Within r2SCAN+D4, perovskite KCoF3 (Pm-3m) is found to have a formation energy of -2.63 eV per atom.

orthorhombic Cr2MgO4 (Cmcm, orthorhombic) was studied in B3LYP (remark: in its own antiferromagnetic order), where its magnetization M equals 0.00 μ_B/atom.